Computed values

CuY3SiS7 (P63), (11-20) surface plane, outermost layer Y, subsurface YS, from the bulk band edges; DFT-HSE06; ionization energy 5.00 eV
MnCu2GeSe4 (Pmn21), (110) surface plane, outermost layer MnSe, subsurface CuSe, from the bulk band edges; DFT-r2SCAN; ionization energy 5.06 eV
ordered CaSe0.8S0.2 (Immm), (001) surface plane, outermost layer half a layer of CaSe, subsurface CaSe, CaSe and CaSe, from the bulk band edges; DFT-HSE06; ionization energy 5.30 eV
rhombohedral Sn2K2O3, (0001) surface plane, outermost layer half a layer of K, subsurface Sn, from the bulk band edges; DFT-HSE06; ionization energy 2.75 eV
Sr2MgWO6 (I4/m), (001) surface, ending in MgWO4 over Sr2O2, from the bulk band edges; DFT-r2SCAN; ionization energy 6.36 eV
CuNd2KS4 (Cmcm), (001) surface plane, outermost layer half a layer of KCuS, subsurface S, from the bulk band edges; DFT-HSE06 (remark: 4f levels left out); ionization energy 5.47 eV
Cu2Ba2O3 (C2/m), (001) surface plane, outermost layer O, subsurface Ba, from the bulk band edges; DFT-HSE06 (remark: The ionisation energy lies outside the usual range, so it may be wrong); ionization energy 1.93 eV
CuCd2P2O8 (P-1), (100) surface plane, outermost layer half a layer of Cu, subsurface O, from the bulk band edges; DFT-HSE06; ionization energy 7.80 eV
CdPb6TeO10 (C2221), (001) surface plane, outermost layer half a layer of O, subsurface O and PbTe, from the bulk band edges; DFT-HSE06; ionization energy 6.81 eV
VK2O2F3 (Pnma), (101) surface plane, outermost layer 2 O, subsurface K, from the bulk band edges; DFT-HSE06; ionization energy 7.34 eV
ThNaKF6 (P-3), (0001) surface plane, outermost layer K, subsurface 3 F, from the bulk band edges; DFT-r2SCAN; ionization energy 7.70 eV
HgCu2O4 (I41/amd), (105) surface plane, outermost layer Cu (out of 3 Cu), subsurface 2 O (out of HgO3) and Cu, from the bulk band edges; DFT-HSE06; ionization energy 8.00 eV
SnCdCu2Te3Se (Cm), (010) surface plane, outermost layer CdSnTeSe, subsurface Cu, from the bulk band edges; DFT-HSE06; ionization energy 5.29 eV
Y2(CN2)3 (R-3c), (01-12) surface, ending in N over C, from the bulk band edges; DFT-HSE06; ionization energy 7.09 eV
WLiSbO6 (Pbcn), (110) surface plane, outermost layer LiO, subsurface O, from the bulk band edges; DFT-HSE06; ionization energy 8.60 eV
NaCl-type CsH, (110) surface plane, outermost layer half a layer of CsH, subsurface CsH, from the bulk band edges; DFT-HSE06; ionization energy 3.82 eV
Na2SnO3 (C2/c), (101) surface, ending in O over Na2SnO, from the bulk band edges; DFT-HSE06; ionization energy 6.42 eV
melilite-type ZnBa2Ge2OS6, (100) surface plane, outermost layer S, subsurface Ba, from the bulk band edges; DFT-r2SCAN; ionization energy 6.35 eV
Zn2MgS3 (Imm2), (132) surface plane, outermost layer Zn2MgS3, subsurface Zn2MgS3, from the bulk band edges; DFT-HSE06; ionization energy 6.91 eV
Rb2VO8P2 (P212121), (110) surface plane, outermost layer O, subsurface RbO, from the bulk band edges; DFT-HSE06; ionization energy 6.38 eV
AuAgS4 (P2/c), (110) surface plane, outermost layer S, subsurface S, from the bulk band edges; DFT-r2SCAN; ionization energy 5.51 eV
ScYN2 (R-3m), (10-17) surface plane, outermost layer half a layer of Y, subsurface N, from the bulk band edges; DFT-HSE06; ionization energy 3.00 eV
Ga3CuAs2Se2 (P-4m2), (001) surface plane, outermost layer half a layer of Cu, subsurface Se, from the bulk band edges; DFT-HSE06; ionization energy 5.24 eV
PdSe2O6 (P21/c), (011) surface plane, outermost layer O, subsurface Se and O, from the bulk band edges; DFT-r2SCAN; ionization energy 8.57 eV
NbSbF10 (P-1), (01-4) surface plane, outermost layer 4 F (out of 7 F), subsurface 3 F (out of 7 F) and Nb2Sb2F6, from the bulk band edges; DFT-HSE06; ionization energy 12.15 eV
SnFeF6 (P-1), (101) surface plane, outermost layer F, subsurface 2 F, from the bulk band edges; DFT-HSE06; ionization energy 7.24 eV
ZnAgPO4 (P21/c), (10-2) surface plane, outermost layer O, subsurface ZnO, from the bulk band edges; DFT-HSE06; ionization energy 7.55 eV
Cd3Zn2TeSe4 (Imm2), (010) surface, ending in CdSe over Zn, from the bulk band edges; DFT-HSE06; ionization energy 5.60 eV
γ-MoCuO4, (010) surface plane, outermost layer O, subsurface O, Cu, MoO and O, from the bulk band edges; DFT-r2SCAN; ionization energy 6.90 eV
Ag3PdF7 (Cm), (110) surface, ending in F over Ag, F and F, from the bulk band edges; DFT-r2SCAN; ionization energy 6.65 eV
IrLa6O12 (R-3), (0001) surface plane, outermost layer 3 O, subsurface 3 O and 3 La, from the bulk band edges; DFT-r2SCAN; ionization energy 5.35 eV
sulvanite NbCu3Se4, (110) surface plane, outermost layer half a layer of Cu2Se2, subsurface CuNbSe2, from the bulk band edges; DFT-HSE06; ionization energy 5.29 eV